Computed values

Compound  Symmetry  System  Method  Remark  Result
Co1 Pd5  R32  iridium-for-cobalt substitution (IrCo), site fraction 1/4  PBEsol+DMFT  -  highest long-lived on-site d-electron moment in the paramagnetic (PM) phase 1.867 μB; largest unscreened (instantaneous) d-shell local moment 1.985 μB
Ca2SiS4 (calcium thiosilicate)  Fddd  (010) surface, film 11.9 angstroms in thickness  DFT-HSE06  -  calculated lowest direct band-gap energy E_dir 3.683 eV
VSe2H  -  sheet  vdW-DF-cx  -  calculated largest energy gap near the Fermi level 1.522 eV; calculated E_LUMO − E_HOMO 1.522 eV
N1 O2 Zr5  C2/c  -  DFT-PBEsol  without LO-TO splitting  highest phonon wavenumber at q = 0 (without LO–TO splitting) 521 cm⁻¹
beta-zinc molybdate  -  copper-for-zinc substitution (CuZn), site fraction 1/4  DFT-r2SCAN  -  M_tot per cell 1 μB; maximum atom-resolved spin moment 0.702 μB
stannite-type Cu2HgGeS4  -  bromine-for-sulfur substitution (BrS), site fraction 1/16  DFT-r2SCAN  -  lattice constant a 5.524 Å; cell length c 10.69 Å; doped-site bond distance d_avg, averaged over the 4 nearest neighbours 2.699 Å; relative change in volume per atom 2.498 %
In3 Te4  R-3m  niobium-for-indium substitution (NbIn) (site 1 of 2), site fraction 1/12  rVV10  -  average DOS within approximately ±0.4 eV of the Fermi level 0.490 states/eV per atom
Ag2 Ba1 Pd1  R-3m  (11-20) surface, film 9.3 angstroms in thickness  DFT-PBEsol  -  workfunction 3.50 eV